DFT results

[DFT-r2SCAN] PtSnO4 (I41md) (remark: doubtful: two programs disagree under PBEsol): density = 9.101 g/cm^3
[r²SCAN+rVV10] AlGaNiRu (Pmmm): density of states within about 0.2 eV of the Fermi energy = 0.264 states/eV per atom, average Fermi velocity = 5.701 10⁵ m/s
[DFT-PBEsol] Sn2CdPbSe4 (Pmmm), +1.12% shear strain between [100] and [010]: elastic strain energy = 0.120 meV per atom, tangential stress = 0.138 GPa
[DFT-HSE06] HfAg5 (P4/mmm), +2% biaxial strain in the (001) plane, other dimensions held: theoretical band gap = 0.00 eV